{"compound": "hydroxylated m-ZrO2(-111) surface (4.5 bridging OH/nm²)", "system": "bis(ethylcyclopentadienyl)ruthenium adsorbed on a full inhibitor layer of butanal (bound by butanal + H* → C4H9O*; 3.0 per nm²), less one molecule per cell,, 1.33 nm² surface unit cell, gas-phase pressure of 10 Pa", "method": "transition-state theory on optB88-vdW//r2SCAN+rVV10", "remark": "not checked against measurements; with estimated vibrations", "log10 θ_eq of the intact molecule at 250 °C, neglecting reactions": -2.2}